substitutional C at a top-layer Sc site of the Sc-terminated ScSi(010) surface, axes c < a < b, C relaxes off the site by BEEF-vdW on rescaled rev-vdW-DF2 geometries (remark: the same calculation in rev-vdW-DF2 missed its lab check on pure metals; reference state: run without spin, though it may be magnetic; reference state: metastable, as the impurity lies lower away from the site) => segregation energy (from the like site 4.8 Å deep, negative if this site is favored) -1.43 eV
rhodium (Fm3̄m), Ga_Rh at the (111) intrinsic stacking fault by r2SCAN (remark: not checked against measurements) => segregation energy (on the site nearest the fault plane, negative if bound) -0.138 eV
Au (Fm-3m), Bi on Au's site at the coherent twin boundary on (111) by r2SCAN (VASP) (remark: not checked against measurements) => segregation energy (on the site nearest the fault plane, negative if bound) -0.070 eV
Ru (P63/mmc), Ge on Ru's site at the coherent twin boundary on (10-12) by r2SCAN (remark: not checked against measurements; the reference site may not be converged) => segregation energy (on the tighter site in the fault plane, negative if bound) -0.810 eV
silicon carbide (P6₃mc), substitutional B on the C site at the (6,2) double Shockley stacking fault on the (0001) plane, 4H, Zhdanov sequence towards the Si face, q = -1 by r2SCAN (VASP) (remark: not checked against measurements; uncertain by about 0.01 eV from the potential step across the fault) => segregation energy (on the site nearest the fault plane, negative if bound, from the bulk's cubic site, from the side of the polar fault on which the guest's energy is lower) 0.169 eV, segregation energy (on the lowest site near the fault, negative if bound, from the bulk's cubic site, from the side of the polar fault on which the guest's energy is lower) 0.105 eV
Al (Fm-3m), La on Al's site at the coherent twin boundary on (111) by r2SCAN (VASP) (remark: not checked against measurements; the reference site may not be converged) => segregation energy (on the site nearest the fault plane, negative if bound) -0.164 eV, segregation energy (on the lowest site near the fault, negative if bound) -0.192 eV
RuAl (Pm-3m), Ti on Ru's site at the antiphase boundary on (110), with a shift of 1/2[1-11], after sliding sideways from the ideal structure by r2SCAN (remark: not checked against measurements) => segregation energy (on the site nearest the fault plane, negative if bound) 0.017 eV, segregation energy (on the lowest site near the fault, negative if bound) -0.042 eV
cadmium sulfide (P6₃mc), Fe_Cd at the (0001) I2 stacking fault, net charge +1 e by HSE06 on r2SCAN geometries (remark: not checked against measurements) => segregation energy (on the site nearest the fault plane, negative if bound, from the side of the polar fault on which the guest's energy is lower) 0.043 eV, segregation energy (on the lowest site near the fault, negative if bound, from the side of the polar fault on which the guest's energy is lower) 0.009 eV
tantalum (Im3̄m), La substituting for Ta at the (112) coherent twin boundary, laterally displaced from the ideal structure by r2SCAN (remark: not checked against measurements) => segregation energy (on the site nearest the fault plane, negative if bound) -0.111 eV, segregation energy (on the lowest site near the fault, negative if bound) -0.119 eV
Ag (Fm-3m, No. 225), Be on Ag's site at the intrinsic stacking fault on (111) by PBEsol on rescaled r2SCAN geometries (VASP) (remark: not checked against measurements) => segregation energy (on the site nearest the fault plane, negative if bound) -0.016 eV
gallium arsenide (F4̄3m), Si_As at the (111) intrinsic stacking fault, net charge -1 e by HSE06 on r2SCAN geometries (VASP) (remark: not checked against measurements; uncertain by about 0.005 eV from the potential step across the fault) => segregation energy (on the site nearest the fault plane, negative if bound, from the side of the polar fault on which the guest's energy is lower) 0.020 eV, segregation energy (on the lowest site near the fault, negative if bound, from the side of the polar fault on which the guest's energy is lower) 0.004 eV
nickel monoaluminide (Pm3̄m), Pt_Al at the (110) APB, fault vector 1/2[11̄1], slid laterally off the ideal configuration by r2SCAN (remark: not checked against measurements; the reference site may not be converged) => segregation energy (on the site nearest the fault plane, negative if bound) -0.345 eV
copper (Fm3̄m), O in an interstitial site at the intrinsic (111) stacking fault by r2SCAN (remark: not checked against measurements) => segregation energy (on the lowest site in the fault, negative if bound) -0.280 eV
gallium antimonide (F4̄3m), Y_Ga at the (110) APB, net charge 0 e by PBEsol on rescaled r2SCAN geometries (VASP) (remark: not checked against measurements) => segregation energy (on the site nearest the fault plane, negative if bound) 0.546 eV, segregation energy (on the lowest site near the fault, negative if bound) -0.060 eV
As in place of one Ni atom 1.7 Å below the Ni/Si-terminated NiSi(111) surface, axes b < a < c by rev-vdW-DF2 (remark: this method missed its lab check on pure metals; metastable, as the impurity lies over 1 eV lower away from the site; reference state: metastable, as a structure with a displaced host atom lies over 1 eV lower) => segregation energy (from the like site 4.0 Å deep, negative if this site is favored) -0.74 eV
scandium trialuminide (Pm3̄m), Zr_Al at the (111) APB, displacement vector 1/2[11̄0] by PBEsol on r2SCAN geometries (remark: not checked against measurements) => segregation energy (on the site nearest the fault plane, negative if bound) -0.338 eV, segregation energy (on the lowest site near the fault, negative if bound) -1.606 eV
Si (Fd-3m), interstitial Pt at the coherent twin boundary on (111), charge 0 by r2SCAN (VASP) (remark: not checked against measurements) => segregation energy (on the lowest site in the fault, negative if bound) -0.220 eV
zinc oxide (P6₃mc), Te substituting for O at a prismatic stacking fault (PSF) on (112̄0), shift vector 1/2[11̄01], supercell charge 0 by r2SCAN (remark: not checked against measurements) => segregation energy (on the site nearest the fault plane, negative if bound) -0.632 eV
Ti (P63/mmc), V on Ti's site at the I2 stacking fault on (0001) by RPBE on r2SCAN geometries (remark: not checked against measurements; this method finds another magnetic state) => segregation energy (on the site nearest the fault plane, negative if bound) -0.086 eV
Al_Co defect 0.1 Å beneath the Co/Si-terminated (100) surface of CoSi by BEEF-vdW on rescaled rev-vdW-DF2 geometries (remark: the same calculation in rev-vdW-DF2 missed its lab check on pure metals) => segregation energy (from the like site 4.3 Å deep, negative if this site is favored) -1.20 eV
Hf occupying a single Si vacancy 3.1 Å below the δ-Ni₂Si(100) surface with Ni termination, axes chosen so that b < a < c by BEEF-vdW on rescaled rev-vdW-DF2 geometries (remark: the same calculation in rev-vdW-DF2 missed its lab check on pure metals; metastable, as a structure with a displaced host atom lies lower; reference state: metastable, as a structure with a displaced host atom lies lower) => segregation energy (from the like site 3.5 Å deep, negative if this site is favored) -0.10 eV
gallium nitride (P6₃mc), In_Ga at the (0001) I2 stacking fault, net charge 0 e by r2SCAN (remark: not checked against measurements) => segregation energy (on the site nearest the fault plane, negative if bound) 0.008 eV, segregation energy (on the lowest site near the fault, negative if bound) -0.001 eV, change in the fault energy per 1% of sites (estimated for a dilute random solution) 0.8 mJ/m²
germanium (Fd3̄m), He in an interstitial site at the intrinsic (111) stacking fault, net charge 0 e by HSE06 on r2SCAN geometries (VASP) (remark: not checked against measurements) => segregation energy (on the lowest site in the fault, negative if bound) -0.271 eV
RhAl (Pm-3m), Ti on Al's site at the antiphase boundary on (110), with a shift of 1/2[1-11], after sliding sideways from the ideal structure by r2SCAN (remark: not checked against measurements) => segregation energy (on the site nearest the fault plane, negative if bound) -0.376 eV